Simulation summary

crystal & space group & case & theory & remark & result \\
\hline
H/Si0.5Ge0.5(100)-(2×1) at a coverage of one H on each dimer atom & - & etch step (*Ge)(*GeH)(*Si)SiF + HF(g) + H2O(g) → (*GeH)(*Si)SiF2 + *GeH + H2O(g) (HF breaking the Si-Ge back bond, with H2O as the proton's relay), target Si bound before the step to F at 1.61 Å, another Si at 2.36 Å and two Ge neighbours at 2.39 and 2.46 Å, 2.39 Å bond severed, in-plane cell area 1.22 nm² & RPBE//r2SCAN+rVV10 & r2SCAN+rVV10 missed its lab check on barriers; a higher saddle may lie on the way; one random arrangement of the alloy; the saddle covers only a later part of the step & activation barrier (from the adsorbed state) 1.37 eV; transition-state energy (relative to the separated reactants) 1.10 eV \\
the gas-phase reaction B(iPr)Cl2 → BHCl2 + propene & - & - & ωB97M(2)//PBE0-D3(BJ) & the same calculation in ωB97M-V missed its lab check & activation enthalpy at 298 K (one step) 174.8 kJ/mol \\
cubic boron arsenide & F-43m & P interstitial defect (P_i), charge state -1 & DFT (PBEsol) & from a small supercell, whose images affect the defect strongly & on-site force constant of P (softest direction) 9.3 eV/Å²; on-site force constant of P (intermediate direction) 21.5 eV/Å²; on-site force constant of P (stiffest direction) 28.8 eV/Å² \\
CH2CH(ads) → CH2C(ads) + H(ads) on NiSi(111) with mixed Ni/Si termination & - & - & rev-vdW-DF2 & - & C-H distance in the transition state (breaking bond) 1.62 Å; magnitude of the transition state's imaginary frequency (rigid slab) 1316 cm-1; net Bader charge on the adsorbate in the transition state -1.89 e; zero-point correction to the forward barrier -0.20 eV \\
gas-phase reaction Ga(acnac) → Ga + acnac & - & acnac: 4-methylamino-3-penten-2-onato & a collision-limit estimate on CCSD(T)//PBE0-D3(BJ) & not checked against measurements & log10 of an upper bound on the high-pressure rate constant in s⁻¹ (200 °C) -26.4; log10 of an upper bound on the high-pressure rate constant in s⁻¹ (300 °C) -18.8; log10 of an upper bound on the high-pressure rate constant in s⁻¹ (400 °C) -13.4 \\
F adsorbed on clean Cu(111), coverage 4.6 nm⁻² & - & reaction 1/2 F2(g) → F(surface), lateral cell area of 0.66 nm² & rev-vdW-DF2//r2SCAN+rVV10 & r2SCAN+rVV10 missed its lab check & mean reaction energy (from zero up to this coverage) -2.80 eV; mean reaction energy (from 1.5 per nm² up to this coverage) -2.80 eV \\
reactant complex of the gas-phase ligand exchange Ir(acac)(CO)2 + Al(C2H5)3 → Ir(C2H5)(CO)2 + Al(C2H5)2(acac) & - & singlet; acac: acetylacetonate & r2SCAN-D4//ωB97X-D3(BJ) & not checked against measurements & enthalpy at 298 K relative to the separated reactants -51.1 kJ/mol \\
Ru(0001) with 1.0 Cl/nm² on the terrace & - & etch step *RuO + *Cl → RuOCl(g) (the Ru is an adatom, and takes Cl from the terrace), lateral cell area of 1.01 nm² & transition-state theory on rev-vdW-DF2//r2SCAN+rVV10 & not checked against measurements; a higher saddle may lie on the way; the products lie above the transition state & log10 of the rate constant of crossing the barrier in s⁻¹ (25 °C) 5.9; log10 of the rate constant of crossing the barrier in s⁻¹ (250 °C) 9.0; log10 of the rate constant of crossing the barrier in s⁻¹ (600 °C) 10.6 \\
scission of surface-bound CHCHCCH into surface-bound CHCHC and CH on Rh(111) & - & - & r2SCAN+rVV10//rev-vdW-DF2 & the same calculation in rev-vdW-DF2 missed its lab check; the slab's lower magnetic state isn't used & activation barrier from the adsorbed reactant 1.26 eV \\
zinc-blende gallium arsenide & - & Ru-for-Ga substitution (Ru_Ga), spin state with total moment 1 μB for defect charge 0 and 2 μB for defect charge -1 & r2SCAN meta-GGA & the spin is unsure; such values missed their lab check & relaxation energy (charge 0, from the geometry of charge -1) 0.14 eV; Huang Rhys factor (charge 0, from the geometry of charge -1) 10; effective phonon energy (charge 0, along the 0/-1 configuration coordinate) 13 meV; relaxation energy (charge -1, from the geometry of charge 0) 0.14 eV; Huang Rhys factor (charge -1, from the geometry of charge 0) 9.7; effective phonon energy (charge -1, along the 0/-1 configuration coordinate) 13 meV \\
gas-phase dissociative electron attachment e⁻ + MoO2(acac) → MoO(acac)⁻ + O & - & acac: acetylacetonato & B2GP-PLYP-D3(BJ)//ωB97X-D3(BJ) & not checked against measurements & thermochemical threshold energy at 0 K 5.86 eV \\
bare, unpassivated (-111) surface of the monoclinic polymorph of HfO2 & - & Si atom (bonded to N and 3 C; one of 2 alike) of intact adsorbed SiMe3(NHSiMe3), coverage 0.76 × 10¹⁴ cm⁻² & HSE06 ΔSCF on r2SCAN+rVV10 geometries & not checked against measurements; at best metastable, as a reacted form is lower & core-level Si 2p3/2 binding-energy shift (relative to Si bonded to N and 3 C in gaseous SiMe3(NHSiMe3)) 0.51 eV \\
PdAl & P2_13 & Pd-rich by 0.2 at.% & PBEsol + dilute-defect thermodynamics & the same calculation in r2SCAN missed its lab check on diffusion in compounds & effective activation energy at 300 °C of diffusion by the Al vacancy, formation plus migration 2.18 eV; effective activation energy at 300 °C of diffusion by the Pd vacancy, formation plus migration 4.48 eV; effective activation energy at 300 °C of diffusion by the Al antisite-vacancy pair, formation plus migration 7.70 eV; effective activation energy at 300 °C of diffusion by the Pd antisite-vacancy pair, formation plus migration 2.06 eV; effective activation energy at 300 °C of diffusion by the divacancy, formation plus migration 4.17 eV; effective activation energy at 300 °C of diffusion by the Al interstitial, formation plus migration 4.75 eV \\
polar o-phase (Pca21) ZrO2 (010) film with 3 layers of metal ions and vacuum on both sides & - & c as the polar axis, unpassivated & HSE06 on r2SCAN+rVV10 geometries & not checked against measurements; it may have no barrier to the lower form; only metastable; the k-mesh can miss a band edge & ionisation energy (face with the higher vacuum level) 8.09 eV; ionisation energy (face with the lower vacuum level) 7.74 eV; electron affinity (face with the higher vacuum level) 3.29 eV; electron affinity (face with the lower vacuum level) 2.93 eV; calculated band gap (counting any surface states) 4.80 eV \\
the gas-phase dissociative ionization e⁻ + CoBr(CO)2 → CoBr(CO)⁺ + CO + 2 e⁻ & - & - & r2SCAN-D4//ωB97X-D3(BJ) & not checked against measurements & thermochemical threshold energy at 0 K 10.31 eV \\
isolated neutral Si–Bi diatomic system & - & lowest-energy state found, with respect to the isolated atoms & scalar-relativistic PBE0 & not checked against measurements; lacks spin-orbit coupling, which matters here & interaction energy (1.6 Å apart) 10.66 eV; interaction energy (1.8 Å apart) 2.641 eV; interaction energy (2 Å apart) -0.922 eV; interaction energy (2.2 Å apart) -2.188 eV \\